DFT results

At the DFT-LDA level, Al1 As2 B1 (space group P-6m2, hexagonal) shows a calculated smallest direct gap of 0.656 eV.
According to r2SCAN meta-GGA, C6 Nb2 Ta1 Ti3 (space group P-6m2, hexagonal) has a density of states within about 0.4 eV of the Fermi level of 0.368 states/eV per atom.
At the HSEsol level, As1 Ga2 Sb1 (space group P3m1, trigonal) (on the lattice of In2AsSb) shows a calculated band gap of 0.0 eV. Experiment gives unstrained GaAs0.5Sb0.5 (alloy, F-43m) a band gap of 0.81 eV.
At the SevenNet-0 (machine-learned potential) level, Co1 Ir2 Ni1 Si4 (space group Pm, monoclinic) (-1% biaxial strain in the (001) plane) shows a volume of 13 Å³/atom.
At the LAK level, Ga2 S3 Sb2 Te3 (space group Cm, monoclinic) shows a calculated smallest direct gap of 0.639 eV.
According to GGA-PBEsol, Ni1 Si1 Ta1 (space group F-43m, cubic) (on the lattice of VNiSi) has a net moment of 0.0 μB/atom.
According to GGA-PBEsol, a sheet of ZnSnCl6 has an electron affinity of 4.8 eV.
At the GGA-PBE level, NiCu2Ag (space group P4/mmm) shows an energy of formation of 0.1 eV/atom.